Calculated properties

compound, space group, system, functional, remark, heat of formation [eV/atom], measured
MnFeCo, P3m1, -, DFT (PBEsol), doubtful, 0.06, -
cuprite-type silver oxide, -, -, PBE+D3(BJ), doubtful: it includes the strain energy of another functional's geometry, -0.04, formation enthalpy -31.05 kJ/mol (298.15 K)
PdPtSi, Pm, -, DFT (PBE), doubtful: it includes the strain energy of another functional's geometry, -0.67, -
Pt4GeSi3, P21/m, -, DFT (PBE), doubtful: it includes the strain energy of another functional's geometry, -0.59, -
CuInW2O8, C2/c, -, DFT (PBE), doubtful: it includes the strain energy of another functional's geometry, -1.78, -
3R-niobium disulfide, -, "sheet, 1 layer", MS2, doubtful: it includes the strain energy of another functional's geometry, -1.13, -
Ru2GaAl, P4/mmm, -, DFT (PBE), doubtful: it includes the strain energy of another functional's geometry, -0.43, -
MoWO6, P-1, -, DFT (PBEsol), -, -2.09, -
alpha-cristobalite SiO2, P41212, -, WC, doubtful: it includes the strain energy of another functional's geometry, -2.77, "formation enthalpy -907.6 kJ/mol (α-cristobalite, 298.15 K)"
Zr2Sn3Se10, C2/m, -, r2SCAN+D3(BJ), -, -0.84, -
Ge4SSeTe2, P21/m, -, rev-vdW-DF2, -, -0.19, -
RuFe2Ni, P4/mmm, -, MACE-MPA-0 (machine-learned potential), -, 0.12, -
Pb5S3SeTe, R3m, -, PET-OMat-S (machine-learned potential), -, -0.52, -
Sn4SiGe5, R3m, -, r2SCAN meta-GGA, -, 0.11, -
zinc blende gallium arsenide, F-43m, -, SCAN, doubtful: it includes the strain energy of another functional's geometry, -0.37, formation enthalpy -17 kcal/mol (298 K)
TaNbN2, P-6m2, -, PET-OMat-S (machine-learned potential), -, -1.09, -
Ti2CN, R-3m, -, DFT (PBEsol), -, -1.46, -
Mg3ZnS3Te, Amm2, -, DFT (PBE), -, -1.12, -
HfPtS2Se2, Pm, -, rev-vdW-DF2, -, -0.92, -
MgCdCr4Se8, F-43m, -, DFT-LDA, doubtful: it includes the strain energy of another functional's geometry, -0.57, -
Hf4Ti3IrSi8, Pm, -, r2SCAN meta-GGA, -, -0.72, -
In4PAs2Sb, Pm, -, DFT (PBE), -, -0.20, -
AgCoGaO3, Pmn21, -, r2SCAN meta-GGA, doubtful: it includes the strain energy of another functional's geometry, -1.12, -
YInAl2O6, R3, -, MACE-MPA-0 (machine-learned potential), -, -2.80, -